tetragonal strontium cobalt antimonide SrCo2Sb2 (I4/mmm), (101) face, thickness t = 4.0 Å by HSE06 hybrid DFT → calculated E_gap 0.00 eV
scandium niobium germanide ScNbGe, thin (001)-oriented layer, with a thickness of about 7 Å, orientation given in the ordered crystal's own axes by HISS+SOC → calculated E_gap 0.00 eV
YZrB4 (P6/mmm), (11-20) surface, 9.6 Å film by DFT (PBEsol) → calculated E_gap 0.00 eV
tetragonal Fe5Pt2PdNi2 intermetallic (P4/mmm), (110) face, thickness t = 3.7 Å by r2SCAN meta-GGA → calculated E_gap 0.00 eV
BiF2Cl, (001) film, about 14 Å thick (on the ordered crystal's own axes), with H for the outermost F by HSE06 hybrid DFT → calculated E_gap 2.76 eV
ordered Mg0.2Cd0.2Zn0.6Te, thin (010)-oriented layer, thickness t ≈ 9 Å (ordered-cell indices), Se substitution at the outermost Te sites by HISS → calculated E_gap 2.85 eV
ScFeCo2C (P4/mmm) by DFT (PBEsol) → calculated E_gap 0.00 eV
rhombohedral O3 Sb1 Sc1 (R3m) by HSE12s → calculated E_gap 4.80 eV
tetragonal SrLa2Sn2 intermetallic (P4/mbm), (100) face, thickness t = 9.0 Å by r²SCAN+SOC → calculated E_gap 0.00 eV
Pt2AgGa2 (P4/mbm) by HISS → calculated E_gap 0.00 eV
monoclinic scandium silver fluoride ScAgF4 (P21/c), (010) face, thickness t = 5.2 Å by HISS → calculated E_gap 6.11 eV
BaCa4Te5 (C2/m) by HSE06 hybrid DFT → calculated E_gap 2.27 eV
Ga-III (I4/mmm) by r²SCAN+D3(BJ) → calculated E_gap 0.00 eV; vs measured: Ga (Cmce): band gap 0 eV (a metal, no gap)
CuTeSe (P213), (001) surface, 9.4 Å film by BLYP → calculated E_gap 0.00 eV; vs measured: bulk CuTeSe (phase not stated): band gap 0 eV (a metal, no gap)
tetragonal Ta5Mn4Fe intermetallic (P4/mmm) by HSE06 hybrid DFT → calculated E_gap 0.00 eV
monoclinic ordered Hf0.5Zr0.5STe (C2/m), ultrathin sheet, 1-layer by DFT-LDA → calculated E_gap 0.00 eV